First-principles data

Q: What does r2SCAN give for MoPdNi2Ge2 (P4mm, #99) (-1.5% axial strain in the [001] direction)?
A: The DOS near E_F (about ±0.2 eV) is 0.797 states/eV per atom, the strain-induced change in total energy is 1.548 meV per atom and the uniaxial stress (tension positive) is -2.531 GPa.

Q: What does HSE06 give for ordered CaS0.8Se0.2 (C2/m, #12) (remark: doubtful)?
A: The CBM effective mass is 0.40 m0.

Q: What does mBEEF give for Sc2InTe (R3m, #160)?
A: The enthalpy of formation is -0.70 eV/atom.

Task: estimate the r2SCAN result for MgScHf2N (P4/mmm, #123).
Answer: resistivity ρ at 300 K 24.9 μΩ·cm

Task: estimate the PBEsol result for InGa5Sb6 (R3, #146) (+1% equibiaxial strain in (0001)).
Answer: strain-induced change in total energy 2.072 meV per atom and mean in-plane stress (negative in compression) 1.106 GPa

Q: What does r2SCAN+SOC give for Cd4HgZnS6 (P3m1)?
A: The CBM effective mass is 0.14 m0.

Q: What does r2SCAN give for LiCa4B3N6 (Im-3m, #229) (remark: without LO-TO splitting)?
A: The highest Γ-point phonon frequency is 1763 cm-1.

Q: What does PET-OMAD-S (machine-learned potential) give for InGa4AsN3Sb (Cm, #8)?
A: The volume is 16.7 A^3/atom.

Q: What does LDA give for Ti2InB6 (R-3m, #166) (remark: doubtful: it includes the strain energy of another functional's geometry)?
A: The enthalpy of formation is -0.41 eV/atom.

Q: What does HSE06 give for SnGeC (F222, #22) (remark: doubtful: the cell and its end members may not have kept one structure)?
A: The energy relative to the composition-weighted average of Ge2C and Sn2C in their I-4m2 forms is 108.8 meV per atom.

Task: estimate the PBEsol result for GaAl5Sb6 (C222).
Answer: compression modulus 54 GPa

Q: What does N12 give for ordered W0.25Mo0.75N (P-3m1, #164)?
A: The calculated band-gap energy is 0.00 eV.

Q: What does SG4 give for ScNiC2 (Amm2, #38) (cell parameters taken from LaNiC2)?
A: The DOS near E_F (about ±0.2 eV) is 0.402 states/eV per atom and the Fermi-surface average of v_F is 3.098 10⁵ m/s.

Task: estimate the optB88-vdW result for NbGaCl6 (R-3, #148).
Answer: calculated direct gap E_g,dir 1.308 eV

Q: What does LDA give for TiPtSi (F-43m) (at 4 GPa)?
A: The volume is 15.9 A^3/atom.

Q: What does r2SCAN give for HfV2C2 (Immm, #71)?
A: The lattice parameter a is 3.093 Å, the length of lattice vector b is 3.994 Å, the c is 9.744 Å, the crystallographic density D_x is 8.398 g cm⁻³, the average nearest-neighbour interatomic distance is 2.062 Å and the V–neighbour distance averaged over the 4 closest atoms is 2.025 Å.

Q: What does HSE06 give for HfSn2PtS8 (C2/m) (+3% biaxial strain in the (100) plane)?
A: The volume is 23.5 A^3/atom.

Q: What does rVV10 give for SnS2 (R-3m, #166) (-1.6% equibiaxial strain in (0001))?
A: The strain-induced change in total energy is 5.260 meV per atom and the mean in-plane stress (negative in compression) is -2.287 GPa.

Task: estimate the PBEsol+U+D3(BJ) result for Mg2BiSbO6 (R-3, #148).
Answer: m_h* (harmonic average over directions) 2.158 m0, G_VRH 78.63 GPa, modulus of elasticity (Hill average) 201.0 GPa, elastic stiffness constant C11 266.9 GPa and elastic stiffness constant C12 103.6 GPa

Task: estimate the r2SCAN0 result for SnSi2 (P3m1) (+2.4% biaxial strain in the (0001) plane).
Answer: calculated direct gap E_g,dir 1.240 eV

Task: estimate the BLYP result for TaIrSi (F-43m, #216) (-1.5% equibiaxial strain in (001)).
Answer: strain-induced change in total energy 6.442 meV per atom and mean in-plane stress (negative in compression) -3.845 GPa

Q: What does PET-MAD-S 1.6 (machine-learned potential) give for CaLaNS (R3m, #160)?
A: The G_VRH is 45.49 GPa, the modulus of elasticity (Hill average) is 114.4 GPa, the elastic stiffness constant C11 is 135.0 GPa, the elastic stiffness constant C12 is 59.35 GPa, the elastic stiffness constant C13 is 43.67 GPa and the elastic stiffness constant C33 is 143.0 GPa.

Q: What does MS2 give for IrGaS (Pmn2_1, #31)?
A: The CBM effective mass is 0.56 m0.

Q: What does HSE06 give for Al2B3As3Sb2 (Imm2, #44) (16 GPa)?
A: The DOS near E_F (about ±0.2 eV) is 0.148 states/eV per atom.